DFT results

Q: What does G0W0 from r2SCAN give for ordered Zr0.5Ti0.5 [No. 51] (start: r²SCAN)?
A: The τ_e at 2 eV (G₀W₀) is 2.7 fs, the hot-electron inelastic mean free path at 2 eV calculated with G0W0 is 0.8 nm, the τ_h at 2 eV (G₀W₀) is 3.2 fs, the hole IMFP at 2 eV (G0W0) is 0.9 nm and the hot-electron inelastic mean free path at 5 eV calculated with G0W0 is 0.3 nm.